DFT results

Crystal	Space group	System	Functional	Result
Zr4O	Pm-3m	S substituting for O, 1 in 7	r2SCAN	lattice constant a 4.595 Å; avg. dopant–NN distance (6 neighbors) 2.470 Å; atomic volume change ΔΩ/Ω_0 3.046 %
hexagonal Hf5Si3	P6_3/mcm	point defect Sb(Si), 1 of 12 replaced	HSEsol	density of states within about 0.4 eV of the Fermi energy 0.372 states/eV per atom